Calculated properties

| Compound | Functional | Remark | Si-Si bond length within the adsorbate [Å] |
|---|---|---|---|
| Si2H6 adsorbed on Si-terminated HfSi(210) (axes b < c < a) | rev-vdW-DF2 | an adsorbate has partly split | 2.73 |